Computed values

Pb2CuO2BrCl (Cm) | HSE06 | calculated band gap E_g: 2.12 eV